Calculations on the reaction Rh(EtCp)(chd)* + O* → Rh(cyclo[CH2CHCHCHCHCH])(EtCp)* + OH* on Rh(111) (chd: 1,3-cyclohexadiene) with harmonic transition-state theory on rev-vdW-DF2 (remark: this method missed its lab check on barriers; an adsorbate's ring lies on the surface, and has nearly left its metal) yield a log10 of the backward rate constant in s⁻¹ (300 °C, per site at unit coverages) of -13.3.
With harmonic transition-state theory on rev-vdW-DF2, we obtain for the reaction SiH4* → SiH3* + H* on Mo(110) precovered with 2.3 (Cp) per nm² (1.75 nm² cell) (remark: this method missed its lab check on clean surfaces' barriers) a log10 of the backward rate constant in s⁻¹ (300 °C, per site at unit coverages) of 9.2 and a log10 of the reaction probability per collision from the gas (300 °C, if the layer doesn't block it) of 0.0.